First-principles data

According to SevenNet-l3i5 (machine-learned potential), orthorhombic MnCo4InGa2 (Pmmm) (remark: doubtful: it relaxed to a cell whose proportions differ from the given one's by over 8%; without LO-TO splitting) has a highest phonon wavenumber at q = 0 (without LO–TO splitting) of 279 cm-1. According to r²SCAN, orthorhombic GeSiO4 (Cmmm) ((001)-plane biaxial strain: -1%) (remark: without LO-TO splitting) has a highest phonon wavenumber at q = 0 (without LO–TO splitting) of 927 cm-1. At the HSE06 level, TiRhNiCu (Pmmm) (on the lattice of HfRhNiCu) shows a wavenumber of the lowest-lying optical phonon at the Brillouin zone centre (negative if imaginary) of 84.08 cm-1. According to PET-OMat-S (machine-learned potential), monoclinic NaGaAs (C2/m) ((001)-plane biaxial strain: -1%) has an energy relative to the unstrained structure of 0.928 meV per atom and a mean in-plane stress σ∥ (positive = tensile) of -0.614 GPa. At the HSE06 level, tetragonal Hf4RhZn (P4/mmm) shows a B0 of 130 GPa. According to r2SCAN+rVV10, Mg3Zn3Te5Se (Cm) has an average volume per atom of 29.1 Å³/atom. Experiment gives Bi2Te3 (R-3m) a formation enthalpy of -77.4 kJ/mol (298 K). According to PBEsol, Bi2Te3 (I41md) has a formation energy per atom of 0.04 eV atom⁻¹. At the r²SCAN level, orthorhombic HfTiWCu (Imm2) shows a theoretical bandgap energy of 0.00 eV. At the PET-OMAD-S+D3(BJ) (machine-learned potential) level, tetragonal MgGa2Se4 (P-42m) shows a Hill shear modulus of 22.61 GPa, a polycrystalline Young's modulus (Hill) of 58.02 GPa, an elastic constant C11 of 69.03 GPa, an elastic constant C12 of 47.35 GPa, an elastic constant C13 of 30.62 GPa and an elastic constant C33 of 54.95 GPa. According to HSEsol+SOC, orthorhombic ZrTiNb2N4 (Pmm2) has a theoretical bandgap energy of 0.00 eV. According to revPBE0+SOC, rhombohedral MgZrF6 (R-3) has a wavenumber of the lowest-lying optical phonon at the Brillouin zone centre (negative if imaginary) of 38.60 cm-1. According to PBEsol, monoclinic Ba2V3O9 (P21) ((001)-plane biaxial strain: +0.5%) (remark: without LO-TO splitting) has a highest phonon wavenumber at q = 0 (without LO–TO splitting) of 911 cm-1. According to r²SCAN, rhombohedral Ge2STe (R-3m) has a wavenumber of the lowest-lying optical phonon at the Brillouin zone centre (negative if imaginary) of -155.2 cm-1. According to r²SCAN, orthorhombic In2BN2P (Imm2) (remark: doubtful: the gap is so narrow that the bands may be inverted) has an average electron effective mass of 0.09 mₑ. At the PET-MAD-S 1.6+D3(BJ) (machine-learned potential) level, monoclinic Bi2AsP5S12 (Pm) shows an ω_max(Γ) of the simulation cell of 504.4 cm-1. At the optPBE-vdW level, rhombohedral Sc2SeTe2 (R-3m) shows a B0 of 27 GPa. According to LDA, cubic Ar (Pm-3n) (6 GPa) has a wavenumber of the lowest-lying optical phonon at the Brillouin zone centre (negative if imaginary) of 61.25 cm-1. At the TPSS level, orthorhombic F (Cmce) (1 GPa) shows a theoretical direct band gap of 3.473 eV. According to rev-vdW-DF2, rhombohedral In3GaSe2S2 (R3m) (-1.5% strain applied along the [11-20] axis) has a theoretical bandgap energy of 0.68 eV. According to PBEsol+DMFT, CaFeOS (P21) has a maximum PM-phase persistent d-shell moment of 3.770 μ_B and a largest instantaneous d-shell magnetic moment of 3.803 μ_B. According to HSE06, tetragonal Ag8Al (I4/mmm) ((110)-plane biaxial strain: -1.5%) has an average volume per atom of 17.2 Å³/atom. According to r²SCAN, trigonal CoPdAg2In (P3m1) ((0001)-plane biaxial strain: +0.8%) has a unit-cell edge length a of 4.320 Å, a c-axis length of 5.687 Å, a D_calc of 8.960 g/cc, an average nearest-neighbour interatomic distance of 2.685 Å, a shortest In–neighbor distance in the first coordination shell of 2.796 Å and a distance from In to its farthest first-shell neighbor of 3.174 Å. At the PBEsol level, tetragonal Ta3Si4 (I4/mmm) shows a bulk resistivity at room temperature of 15.1 μΩ cm. At the r²SCAN level, Sr2LaYAg2Se6 (Cm) shows a B0 of 51 GPa. According to PBEsol, BaGa2O4 (I41/a) (remark: without LO-TO splitting) has a highest phonon wavenumber at q = 0 (without LO–TO splitting) of 640 cm-1. At the r²SCAN level, monoclinic Ca2Bi2AlBO8 (Cm) shows a B–neighbour distance averaged over the 3 closest atoms of 1.386 Å and an Al–neighbour distance averaged over the 3 closest atoms of 1.718 Å. At the r²SCAN level, SrLaNaSSe2 (Cmcm) shows an average electron effective mass of 0.63 mₑ. At the BEEF-vdW level, monoclinic V5Ni (P2/m) ((001)-plane biaxial strain: +1%) shows an average volume per atom of 13.1 Å³/atom. At the r2SCAN+SOC level, Ti5Ru4Al (P4/mmm) shows an average volume per atom of 14.7 Å³/atom. According to BEEF-vdW, orthorhombic LaLuPt2 (Amm2) has an average volume per atom of 23.8 Å³/atom. At the BEEF-vdW level, tetragonal CrNi4 (I4/m) (lattice parameters set to MoNi4 values) shows a mean density of states in a window of roughly ±0.2 eV centred on EF of 1.489 states/eV per atom. According to HSE12, cubic BaPbGe2O6 (Fm-3m) has an average volume per atom of 11.5 Å³/atom.